Relaxed structures from a DFT study of these cases:
- methoxo(methyl)bis(methylcyclopentadienyl)hafnium adsorbed on α-cristobalite SiO2(101) with 4.9 Cl per nm²
- the reaction Cl* + Hf(MeCp)2Me(OMe) → OMe* + Hf(MeCp)2MeCl (Hf(MeCp)2Me(OMe) = methoxo(methyl)bis(methylcyclopentadienyl)hafnium) on α-cristobalite SiO2(101) with 4.9 Cl per nm²
- the reaction Cl* + Hf(MeCp)2Me(OMe) → Me* + Hf(MeCp)2Cl(OMe) (Hf(MeCp)2Me(OMe) = methoxo(methyl)bis(methylcyclopentadienyl)hafnium) on α-cristobalite SiO2(101) with 4.9 Cl per nm²

They can include metastable forms and reference structures, such as a clean host or a free molecule. Learned potentials proposed many of the starting structures, and made any amorphous part.

A molecule (C13ClH17Hf), relaxed in r2SCAN+rVV10:
32
C13ClH17Hf
Cl -1.603 -0.872 -1.691
Hf 0.049 -0.196 -0.085
C 1.604 1.584 -0.893
C 1.162 0.934 -2.068
C 0.375 1.547 -3.178
C 1.65 -0.397 -2.016
C 2.411 -0.554 -0.837
C 2.376 0.667 -0.131
H 1.405 2.613 -0.636
H -0.243 0.803 -3.679
H 1.049 1.985 -3.919
H -0.278 2.342 -2.816
H 1.444 -1.164 -2.748
H 2.908 -1.456 -0.518
H 2.864 0.872 0.809
C -1.964 0.939 0.929
C -1.796 -0.248 1.681
C -2.765 -1.38 1.764
C -0.555 -0.139 2.356
C 0.036 1.1 2.024
C -0.84 1.769 1.13
H -2.797 1.149 0.275
H -3.62 -1.106 2.387
H -2.303 -2.262 2.207
H -3.144 -1.649 0.777
H -0.133 -0.89 3.006
H 0.976 1.477 2.394
H -0.691 2.747 0.7
C 0.55 -2.268 0.614
H -0.335 -2.747 1.043
H 0.866 -2.873 -0.242
H 1.346 -2.327 1.363

A slab (CCl7H11O56Si32), relaxed in r2SCAN+rVV10 with the first 40 atoms held:
107
Lattice="12.8567 0 0 -2.0524 12.6918 0 0 0 32.5" pbc="T T F"
H 7.08 2.814 6
H 3.353 5.987 6
H -0.375 9.16 6
H 8.755 12.333 6
H 1.73 0.184 6.474
H 10.859 3.357 6.474
H 7.132 6.53 6.474
H 3.405 9.703 6.474
O 5.86 1.102 7.332
O 2.133 4.275 7.332
O 11.262 7.448 7.332
O 7.535 10.621 7.332
Si 6.589 2.542 7.355
Si 2.862 5.715 7.355
Si -0.866 8.888 7.355
Si 8.264 12.061 7.355
Si 2.254 0.294 7.843
O 9.266 0.518 7.774
Si 11.383 3.467 7.843
O 5.539 3.691 7.774
Si 7.656 6.64 7.843
O 1.812 6.864 7.774
Si 3.929 9.813 7.843
O 10.942 10.037 7.774
O 0 2.816 7.898
O 9.129 5.989 7.898
O 5.402 9.162 7.898
O 1.675 12.335 7.898
Si 5.232 0.017 8.345
O 2.383 1.84 8.29
Si 1.505 3.19 8.345
O 11.512 5.013 8.29
Si 10.634 6.363 8.345
O 7.785 8.186 8.29
Si 6.907 9.536 8.345
O 4.058 11.358 8.29
O 7.806 2.577 8.414
O 4.078 5.75 8.414
O 0.351 8.923 8.414
O 9.48 12.096 8.414
Si 9.104 1.719 8.842
Si 5.375 4.892 8.842
Si 1.648 8.063 8.845
Si 10.778 11.238 8.842
O 10.408 2.674 8.867
O 6.68 5.847 8.866
O 2.952 9.02 8.864
O -0.775 12.193 8.866
O 5.265 0.643 9.836
O 1.54 3.821 9.833
O 10.671 6.992 9.835
O 6.939 10.165 9.836
O 8.904 1.116 10.324
O 5.176 4.286 10.323
O 1.448 7.455 10.322
O 10.58 10.637 10.324
Si 1.039 3.569 11.346
Si 6.443 9.9 11.348
Si 4.773 0.384 11.35
O 0.324 2.118 11.379
O 9.437 5.294 11.374
Si 10.184 6.729 11.351
O 5.707 8.465 11.381
O 1.992 11.638 11.395
O 11.049 0.618 11.79
Si 9.572 1.273 11.786
O 3.731 1.536 11.785
O 7.315 3.785 11.795
Si 5.841 4.447 11.786
O -0.004 4.707 11.79
O 3.583 6.951 11.794
Si 2.103 7.606 11.792
O 9.131 7.88 11.777
O -0.136 10.134 11.794
Si -1.611 10.791 11.788
O 5.404 11.055 11.786
O 9.718 2.829 12.196
O 5.989 6.003 12.191
O 2.264 9.167 12.187
O -1.464 12.346 12.2
Si 12.535 0.976 12.307
Si 8.802 4.148 12.304
Si 5.066 7.318 12.311
Si 1.351 10.484 12.317
O 6.027 0.454 12.366
O 2.293 3.625 12.366
O 11.415 6.783 12.382
O 7.693 9.96 12.369
O 8.628 0.507 12.84
Si 3.573 2.761 12.828
O 4.893 3.684 12.841
O 1.159 6.852 12.846
Si 8.978 9.098 12.826
O 10.294 10.028 12.839
Si 5.253 12.278 12.832
Si -0.164 5.906 12.89
Cl 12.462 1.598 14.236
Cl 8.739 4.762 14.236
Cl 5.003 7.933 14.238
Cl 1.28 11.086 14.248
C -0.39 5.288 14.596
Cl 3.296 2.082 14.708
H 11.658 4.56 14.656
Cl 8.709 8.418 14.707
Cl 4.977 11.604 14.712
H 0.527 4.811 14.948
H -0.625 6.114 15.27

A molecule (C13ClH17HfO), relaxed in r2SCAN+rVV10:
33
C13ClH17HfO
Cl -0.738 -0.005 -2.677
Hf -0.059 -0.351 -0.375
C 1.981 -1.29 0.736
C 2.504 -0.466 -0.294
C 3.312 0.771 -0.106
C 2.097 -1.024 -1.52
C 1.373 -2.221 -1.26
C 1.321 -2.395 0.134
H 2.111 -1.126 1.796
H 3.149 1.474 -0.923
H 4.378 0.529 -0.074
H 3.051 1.273 0.826
H 2.282 -0.601 -2.495
H 0.926 -2.862 -2.005
H 0.845 -3.208 0.658
C -1.69 0.113 1.482
C -2.45 0.219 0.294
C -3.119 1.441 -0.244
C -2.485 -1.074 -0.29
C -1.751 -1.961 0.521
C -1.242 -1.221 1.621
H -1.458 0.928 2.152
H -2.781 2.338 0.274
H -4.203 1.373 -0.118
H -2.917 1.562 -1.31
H -2.966 -1.32 -1.224
H -1.602 -3.013 0.334
H -0.643 -1.61 2.429
C 0.144 2.787 0.344
O 0.442 1.474 0
H 1.059 3.33 0.604
H -0.535 2.836 1.204
H -0.335 3.304 -0.496

A slab (C14Cl8H28HfO57Si32), relaxed in r2SCAN+rVV10 with the first 40 atoms held:
140
Lattice="12.8567 0 0 -2.0524 12.6918 0 0 0 32.5" pbc="T T F"
H 7.08 2.814 6
H 3.353 5.987 6
H -0.375 9.16 6
H 8.755 12.333 6
H 1.73 0.184 6.474
H 10.859 3.357 6.474
H 7.132 6.53 6.474
H 3.405 9.703 6.474
O 5.86 1.102 7.332
O 2.133 4.275 7.332
O 11.262 7.448 7.332
O 7.535 10.621 7.332
Si 6.589 2.542 7.355
Si 2.862 5.715 7.355
Si -0.866 8.888 7.355
Si 8.264 12.061 7.355
Si 2.254 0.295 7.843
O 9.267 0.518 7.774
Si 11.383 3.467 7.843
O 5.539 3.691 7.774
Si 7.656 6.64 7.843
O 1.812 6.864 7.774
Si 3.929 9.813 7.843
O 10.941 10.037 7.774
O 0 2.816 7.898
O 9.129 5.989 7.898
O 5.402 9.162 7.898
O 1.675 12.335 7.898
Si 5.232 0.017 8.345
O 2.383 1.84 8.29
Si 1.505 3.19 8.345
O 11.512 5.013 8.29
Si 10.634 6.363 8.345
O 7.785 8.186 8.29
Si 6.907 9.536 8.345
O 4.058 11.358 8.29
O 7.806 2.577 8.414
O 4.078 5.75 8.414
O 0.351 8.923 8.414
O 9.481 12.096 8.414
Si 9.104 1.719 8.841
Si 5.376 4.892 8.842
Si 1.648 8.065 8.844
Si 10.779 11.236 8.845
O 10.407 2.675 8.865
O 6.68 5.848 8.865
O 2.953 9.018 8.865
O -0.776 12.194 8.865
O 5.269 0.66 9.83
O 1.544 3.807 9.836
O 10.673 6.987 9.837
O 6.927 10.167 9.832
O 8.906 1.116 10.322
O 5.18 4.288 10.324
O 1.442 7.469 10.327
O 10.587 10.631 10.328
Si 4.759 0.389 11.338
Si 1.041 3.576 11.35
Si 6.438 9.921 11.348
O 1.978 11.641 11.335
O 0.292 2.149 11.428
O 9.432 5.316 11.403
Si 10.178 6.747 11.354
O 5.716 8.48 11.414
O 0.014 4.754 11.739
O 11.039 0.619 11.805
Si 9.567 1.285 11.787
O 3.716 1.541 11.781
O 7.319 3.795 11.801
Si 5.842 4.45 11.789
O 3.586 6.971 11.781
Si 2.112 7.633 11.79
O 9.144 7.914 11.768
O -0.138 10.14 11.817
Si -1.61 10.8 11.796
O 5.395 11.074 11.779
O 9.723 2.842 12.184
O 5.984 6.007 12.194
O 2.264 9.188 12.195
O -1.459 12.362 12.178
Si 12.522 0.976 12.333
Si 8.803 4.156 12.323
Si 5.065 7.323 12.323
O 7.7 10.006 12.347
Si 1.355 10.514 12.309
O 5.999 0.449 12.372
O 2.294 3.641 12.366
O 11.42 6.804 12.383
O 8.604 0.537 12.837
Si 3.569 2.766 12.828
O 4.894 3.682 12.837
Si -0.147 5.943 12.826
Si 8.969 9.13 12.819
Si 5.241 12.293 12.831
O 1.172 6.869 12.852
O 10.282 10.06 12.853
Cl 1.349 11.192 14.206
Cl 12.448 1.521 14.28
Cl 8.738 4.747 14.258
Cl 4.959 7.906 14.257
Cl 3.29 2.099 14.71
Cl -0.391 5.143 14.661
Cl 8.612 8.425 14.674
Cl 4.999 11.609 14.713
H 0.198 8.582 14.944
H -1.286 9.482 15.256
H -1.228 7.75 15.561
C -0.649 8.675 15.631
H 1.932 7.321 15.874
H 10.022 10.916 16.037
H 3.312 9.718 16.185
H 2.442 0.044 16.707
C 1.816 7.481 16.936
H -1.872 12.15 16.853
C 10.23 11.377 17.003
H 2.105 12.465 17.06
H 9.837 8.466 17.203
H 4.529 8.955 17.214
C 3.532 9.405 17.206
O 0.882 10.84 17.329
H 9.312 11.873 17.333
C 1.085 12.212 17.375
H 0.275 5.965 17.491
C 2.508 8.441 17.702
Hf 0.054 9.141 17.726
C 0.941 6.759 17.792
H 3.562 10.299 17.83
C 10.393 8.971 17.976
C 10.676 10.361 18.003
H 0.939 12.605 18.389
C 2.028 8.338 19.034
C 1.088 7.277 19.091
C 10.976 8.366 19.109
C -1.417 10.604 19.168
H 10.933 7.317 19.36
H -1.017 11.563 19.465
C -1.216 9.379 19.846
H 2.354 8.947 19.866
H 0.559 6.948 19.972
H -0.669 9.245 20.767

A slab (Cl8H8O56Si32), relaxed in r2SCAN+rVV10 with the first 40 atoms held:
104
Lattice="12.8567 0 0 -2.0524 12.6918 0 0 0 32.5" pbc="T T F"
H 7.08 2.814 6
H 3.353 5.987 6
H -0.375 9.16 6
H 8.755 12.333 6
H 1.73 0.184 6.474
H 10.859 3.357 6.474
H 7.132 6.53 6.474
H 3.405 9.703 6.474
O 5.86 1.102 7.332
O 2.133 4.275 7.332
O 11.262 7.448 7.332
O 7.535 10.621 7.332
Si 6.589 2.542 7.355
Si 2.862 5.715 7.355
Si -0.866 8.888 7.355
Si 8.264 12.061 7.355
Si 2.254 0.295 7.843
O 9.267 0.518 7.774
Si 11.383 3.467 7.843
O 5.539 3.691 7.774
Si 7.656 6.64 7.843
O 1.812 6.864 7.774
Si 3.929 9.813 7.843
O 10.941 10.037 7.774
O 0 2.816 7.898
O 9.129 5.989 7.898
O 5.402 9.162 7.898
O 1.675 12.335 7.898
Si 5.232 0.017 8.345
O 2.383 1.84 8.29
Si 1.505 3.19 8.345
O 11.512 5.013 8.29
Si 10.634 6.363 8.345
O 7.785 8.186 8.29
Si 6.907 9.536 8.345
O 4.058 11.358 8.29
O 7.806 2.577 8.414
O 4.078 5.75 8.414
O 0.351 8.923 8.414
O 9.481 12.096 8.414
Si 9.103 1.719 8.842
Si 5.376 4.892 8.843
Si 1.649 8.065 8.842
Si 10.778 11.238 8.842
O 10.407 2.675 8.865
O 6.68 5.847 8.865
O 2.952 9.02 8.865
O -0.775 12.194 8.865
O 5.266 0.645 9.834
O 1.536 3.818 9.835
O 10.667 6.991 9.834
O 6.941 10.165 9.834
O 8.907 1.115 10.324
O 5.179 4.289 10.325
O 1.452 7.461 10.324
O 10.583 10.634 10.324
Si 4.769 0.41 11.35
O 0.305 2.155 11.422
Si 1.045 3.586 11.353
O 9.438 5.325 11.418
Si 10.175 6.758 11.352
O 5.705 8.495 11.407
Si 6.444 9.928 11.35
O 1.972 11.673 11.409
O 11.047 0.625 11.795
Si 9.575 1.288 11.786
O 3.738 1.579 11.765
O 7.322 3.8 11.793
Si 5.849 4.462 11.786
O 0.013 4.755 11.768
O 3.592 6.972 11.796
Si 2.121 7.637 11.785
O 9.141 7.924 11.767
O -0.137 10.142 11.801
Si -1.608 10.808 11.787
O 5.41 11.093 11.768
O 9.728 2.848 12.174
O 6 6.021 12.177
O 2.275 9.198 12.168
O -1.453 12.369 12.173
Si 12.53 0.985 12.327
Si 8.804 4.158 12.326
Si 5.076 7.332 12.323
Si 1.348 10.505 12.323
O 6.02 0.476 12.369
O 2.301 3.659 12.365
O 11.429 6.833 12.366
O 7.694 9.997 12.37
O 8.62 0.541 12.845
Si 3.579 2.789 12.827
O 4.899 3.712 12.849
Si -0.148 5.965 12.829
O 1.168 6.894 12.85
Si 8.978 9.133 12.829
O 10.292 10.065 12.848
Si 5.251 12.304 12.829
Cl 12.451 1.55 14.267
Cl 8.725 4.727 14.264
Cl 5.003 7.911 14.258
Cl 1.282 11.078 14.261
Cl 3.294 2.085 14.694
Cl -0.427 5.258 14.695
Cl 8.703 8.427 14.696
Cl 4.978 11.602 14.698
